Simulation summary

In4Sb3As (space group P-43m), ruthenium dissolved at low concentration by r²SCAN+rVV10 (remark: it replaces In; with a chemical potential of -0.4 eV for the replaced atom) -> E_sol relative to the pure solute element 1.72 eV
NbAs (space group I4_1md), aluminum dissolved at low concentration by r2SCAN meta-GGA (remark: it replaces As; with a chemical potential of -1.25 eV for the replaced atom) -> E_sol relative to the pure solute element 1.33 eV
Ta3B2 (space group P4/mbm), dilute Cu solute by r2SCAN meta-GGA (remark: it replaces B; with a chemical potential of -1.85 eV for the replaced atom) -> E_sol relative to the pure solute element 1.03 eV
L12 FeNi3, cobalt dissolved at low concentration by r2SCAN meta-GGA (remark: it replaces Ni; with a chemical potential of -0.16 eV for the replaced atom) -> E_sol relative to the pure solute element -0.09 eV
ZrMn6Ge6 (space group P6/mmm), hafnium dissolved at low concentration by r2SCAN meta-GGA (remark: it replaces Zr; with a chemical potential of -1.88 eV for the replaced atom) -> E_sol relative to the pure solute element -1.55 eV
SrCu4Sn2 (space group I4/mcm), dilute Si solute by r2SCAN meta-GGA (remark: it replaces Sn; with a chemical potential of -0.28 eV for the replaced atom) -> E_sol relative to the pure solute element -0.17 eV
delta-AuSn (space group P6_3/mmc), selenium dissolved at low concentration by r2SCAN meta-GGA (remark: it replaces Sn; with a chemical potential of -0.26 eV for the replaced atom) -> E_sol relative to the pure solute element 0.21 eV
rhombohedral Sb, scandium dissolved at low concentration by r²SCAN+rVV10 (remark: it replaces Sb) -> E_sol relative to the pure solute element -0.80 eV, enthalpy of solution at saturation 1.46 eV, volume change of the host lattice -10.3 Å³ per solute atom
SrCo2Al9 (space group P6/mmm), nickel dissolved at low concentration by r2SCAN meta-GGA (remark: it replaces Co; with a chemical potential of -1.75 eV for the replaced atom) -> E_sol relative to the pure solute element -1.87 eV
delta-TaN (space group Fm-3m), dilute Nb solute on Ta's site by r2SCAN meta-GGA (remark: with a chemical potential of -0.6 eV for the replaced atom) -> E_sol relative to the pure solute element -1.08 eV
Nb3B4 (space group Immm), sulfur dissolved at low concentration by r2SCAN meta-GGA (remark: it replaces B; with a chemical potential of -0.75 eV for the replaced atom) -> E_sol relative to the pure solute element 2.46 eV
Y8Si11 (space group Imm2), molybdenum dissolved at low concentration by r2SCAN meta-GGA (remark: it replaces Si; with a chemical potential of -0.2 eV for the replaced atom) -> E_sol relative to the pure solute element 0.60 eV